DFT results

crystal, system, functional, remark, segregation energy from a substitutional site in bulk TiSi2 (negative if bound) (most stable site) [eV]
Ru_Si at the (101) twin boundary in C54 TiSi₂, "1 solute atom per 0.80 nm², axes chosen with a < b < c", RPBE, not checked against measurements, -0.95